compound; system; method; remark; 0 K thermochemical limit for the reaction [eV]
gas-phase dissociative ionization e⁻ + SiF3(OPh) → SiF2(OPh) + F⁺ + 2 e⁻; -; ωB97M-V//ωB97X-D3(BJ); not checked against measurements; 24.46
gas-phase dissociative electron attachment e⁻ + SnCl3(OMe) → SnCl3 + OCH3⁻; -; PBE0-D3(BJ)//ωB97X-D3(BJ); not checked against measurements; 1.44
electron-impact dissociative attachment of RhCl2 gas forming RhCl and Cl⁻; -; CCSD(T)//ωB97X-D3(BJ); not checked against measurements; -0.34
Mo⁺ + F⁻ ion-pair channel in gas-phase electron–MoF collisions; -; ωB97M-V//ωB97X-D3(BJ); not checked against measurements; 8.44
gas-phase dissociative ionization e⁻ + Ge(NHMe)(NEtMe) → Ge(NEtMe)⁺ + NHMe + 2 e⁻; -; r2SCAN-D4//ωB97X-D3(BJ); not checked against measurements; 9.43
gas-phase dissociative ionization e⁻ + GeMe(OH)2 → GeMe(OH) + OH⁺ + 2 e⁻; -; CCSD(T)//ωB97X-D3(BJ); not checked against measurements; 15.67
gas-phase ion-pair formation e⁻ + SnCl2(OMe) → SnCl2⁻ + OCH3⁺ (rearranged) + e⁻; -; B2GP-PLYP-D3(BJ)//ωB97X-D3(BJ); not checked against measurements; 6.89
gas-phase ion-pair formation e⁻ + Rh(C5Me5)(cod) → Rh(C5Me5)⁻ + cod⁺ + e⁻; cod: 1,5-cyclooctadiene; ωB97M-V//ωB97X-D3(BJ); "not checked against measurements; the double hybrid and the other functionals disagree"; 11.69